Calculated properties

PBEsol run on Cs2K2ZnBi2 in R-3m (remark: without LO-TO splitting) finished: top optical phonon = 247 cm⁻¹